Simulation summary

According to r2SCAN, a Ga atom (bonded to 5 O; to 6 O without the defect; 2.32 Å from the defect) at an O vacancy holding two H (charge 0; as two H on metals; the missing O was bonded to 2 In, 1 Ga and 1 Zn; nearest metals In at 2.1 Å, Zn at 2.2 Å, Ga at 2.3 Å, In at 2.6 Å and Zn at 3.0 Å) in amorphous InGaZnO4 (remark: not checked against measurements; a learned potential made the glass; with the core hole its sign may differ) has an initial-state Ga 1s binding-energy shift (relative to its element's mean in the defect-free film) of -0.09 eV and an initial-state Ga 1s binding-energy shift (relative to the same atom without the defect) of 0.38 eV.